Computed values

formula  symmetry  system  theory  remark  result
Ga4Al2AsSb5  P1  neutral vacancy on the gallium sublattice (V_Ga) (site 2 of 4), 36 atoms/cell  DFT-HSE06  -  computed widest gap near the Fermi level 0.836 eV; computed gap between filled and empty levels 0.000 eV
BaPd2InAl  P4/nmm  (100) surface plane, t_film = 6.8 Å  DFT-PBEsol  -  density of states within about 0.2 eV of the Fermi level 0.577 states/eV per atom
Cs2ZnSnTe4  I-42m  lead-for-tin substitution (Pb_Sn), 1-in-4 replacement  DFT-HSE06  doubtful: it includes the strain energy of another functional's geometry  substitution energy 0.65 eV
NaBeSb  P63/mmc  (11-20) surface plane, t_film = 8.3 Å  r2SCAN+D4  -  electron affinity 3.15 eV
BiAs3Se6  P21/m  -  EV93  -  computed smallest direct gap 0.934 eV
CaPdF4  I4/mcm  scandium-for-calcium substitution (Sc_Ca), 1-in-4 replacement  DFT-PBEsol  -  substitution energy -0.23 eV
Ca5MgGa2  Fmmm  cadmium-for-calcium substitution (Cd_Ca) (14-fold site), 1-in-20 replacement  DFT-HSE06  -  density of states within about 0.4 eV of the Fermi level 0.635 states/eV per atom
Zr5Cu2Al  C2/m  gallium-for-aluminum substitution (Ga_Al), 1-in-4 replacement  DFT-r2SCAN  -  lattice constant a 6.110 Å; lattice constant b 6.110 Å; lattice constant c 8.697 Å; mean distance from the doped site to its 12 nearest neighbours 3.074 Å; change in volume per atom -0.286 %